Simulation summary

Crystal; Space group; Method; Result
Ba₃Al₃TaSi₂O₁₄; P321, #150; r2SCAN meta-GGA; "EST(h⁺) 0.96 eV; depth of the in-gap state of the self-trapped hole 2.40 eV"
orthorhombic antiperovskite Ca₃SiO; Pnma, #62; r2SCAN meta-GGA; formation enthalpy -1.64 eV atom⁻¹